When GeO$_{8}$Ti$_{3}$ in P3m1 is calculated with PET-MAD-S 1.6 (machine-learned potential) (remark: doubtful: the cell and its end members may not have kept one structure), the energy of mixing from TiO2 and GeO2 in the P63/mmc structure is -28.45 meV/atom.